Calculated properties

HSE06 ΔSCF on r2SCAN+rVV10 geometries gives a Cl atom (in Cl5Si2; bonded to Si, and to Zn of the surface) of reacted Si2Cl6 (split into Cl5Si2 (on O and Zn) and Cl (on Ga)) on clean surface of InGaZnO4 in the amorphous phase (0.86 nm⁻² coverage) (remark: its lab check passed, but had no case like this; one small patch, and a learned potential made the glass; other products may be lower) a core-level Cl 2p3/2 binding energy (from the vacuum level of the adsorbate-free surface, calibrated to one measured line) of 206.43 eV.
PBEsol ΔSCF on r2SCAN+rVV10 geometries gives a Cl atom (in ClMoO2; bonded to Mo; accepting an H bond from O) of the adsorbed product of the step O-H* + MoO2Cl2 → O-MoO2Cl* + HCl on amorphous HfO2 surface with OH at an areal density of 6.7 nm⁻² (0.84 nm⁻² coverage) (remark: its lab check passed, but had no case like this; one small patch, and a learned potential made the glass; the product may have lower forms) a core-level Cl 2p3/2 binding energy (from the vacuum level of the adsorbate-free surface, calibrated to one measured line) of 203.25 eV.
r2SCAN ΔSCF on r2SCAN+rVV10 geometries gives a Cl atom (in CHCl3MoO2; bonded to Mo; Cl-Mo 2.26 Å) of the adsorbed product of the step O-MoCl4* + HCOOH → O-MoCl3(O2CH)* + HCl (earlier: MoCl5 binds at O-H and loses Cl as HCl) on α-cristobalite SiO2(101) with 4.9 single silanols per nm² (coverage 0.61 per nm²) (remark: its lab check passed, but had no case like this; the product may have lower forms) a core-level Cl 2p3/2 binding energy (from the vacuum level of the adsorbate-free surface, calibrated to one measured line) of 205.29 eV.
r2SCAN ΔSCF on r2SCAN+rVV10 geometries gives a Cl atom (in Cl5W; bonded to W) of reacted WCl6 (split into Cl5W (on Ir) and Cl (on Ir)) on bare Ir(111) (coverage 0.98 per nm²) (remark: its lab check passed, but had no case like this; other products may be lower; a charge-transfer final state, so the main line may lie higher) a core-level Cl 2p3/2 binding energy (from the Fermi level, calibrated to one measured line) of 197.66 eV.
PBEsol ΔSCF on r2SCAN+rVV10 geometries gives a Cl atom (bonded to Si; Cl-Si 2.08 Å) of intact adsorbed SiMeCl3 on amorphous Al2O3 with 7.2 OH per nm² (coverage 0.90 per nm²) (remark: its lab check passed, but had no case like this; one small patch, and a learned potential made the glass; the surface is metastable, as it has a lower form; at best metastable, as a reacted form is lower; a bond of the surface opens) a core-level Cl 2p3/2 binding energy (from the vacuum level of the adsorbate-free surface, calibrated to one measured line) of 204.46 eV.
r2SCAN ΔSCF on r2SCAN+rVV10 geometries gives a Cl atom (bonded to S, and to Ni of the surface; one of 2 alike) of intact adsorbed SOCl2 on bare NiSi (010) substrate (Pnma axes, b < a, c) (0.89 nm⁻² coverage) (remark: its lab check passed, but had no case like this; the thin slab distorts; the surface is metastable, as it has a lower form; at best metastable, as a reacted form is lower) a core-level Cl 2p3/2 binding energy (from the Fermi level, calibrated to one measured line) of 198.09 eV.
r2SCAN ΔSCF on r2SCAN+rVV10 geometries predicts that a Cl atom (bonded to 3 Mo of the surface; one of 4 alike) of reacted SnCl4 (split into Sn (on Mo) and 4 × Cl (on Mo)) on bare Mo(110) (coverage 0.89 per nm²) (remark: its lab check passed, but had no case like this; other products may be lower) has a core-level Cl 2p3/2 binding energy (from the Fermi level, calibrated to one measured line) of 199.33 eV.
r2SCAN ΔSCF on r2SCAN+rVV10 geometries gives a Cl atom (bonded to Si of the surface) of reacted SiCl4 (split into Cl3Si (on Si) and Cl (on Si)) on p(2×2) asymmetric-dimer reconstruction of clean Si(100) (0.85 nm⁻² coverage) (remark: its lab check passed, but had no case like this; other products may be lower) a core-level Cl 2p3/2 binding energy (from the vacuum level of the adsorbate-free surface, calibrated to one measured line) of 203.99 eV.
r2SCAN ΔSCF on r2SCAN+rVV10 geometries gives a Cl atom (in Cl4Mo; bonded to Mo, and to Ru of the surface; one of 3 alike) of reacted MoCl5 (split into Cl4Mo (on Ru) and Cl (on Ru)) on (2×2)-O/Ru(0001) (0.25 ML, hcp hollow) (0.99 nm⁻² coverage) (remark: its lab check passed, but had no case like this; other products may be lower) a core-level Cl 2p3/2 binding energy (from the Fermi level, calibrated to one measured line) of 198.50 eV.
r2SCAN ΔSCF on r2SCAN+rVV10 geometries predicts that a Cl atom (bonded to Sn, and to Ru of the surface; Cl-Sn 2.78 Å, Cl-surface Ru 2.40 Å) of intact adsorbed SnCl4 on clean RuAl(110) (1.00 nm⁻² coverage) (remark: its lab check passed, but had no case like this; partly dissociated, with a bond stretched by over 18%; at best metastable, as a reacted form is lower) has a core-level Cl 2p3/2 binding energy (from the Fermi level, calibrated to one measured line) of 197.60 eV.
PBEsol ΔSCF on r2SCAN+rVV10 geometries gives a Cl atom (in Cl3Hf; bonded to Hf; Cl-Hf 2.37 Å) of the adsorbed product of the step HfCl4 → HfCl3* + Cl* on clean In2O3(111) (bixbyite, space group Ia-3) (0.56 nm⁻² coverage) (remark: its lab check passed, but had no case like this; the product may have lower forms) a core-level Cl 2p3/2 binding energy (from the vacuum level of the adsorbate-free surface, calibrated to one measured line) of 203.13 eV.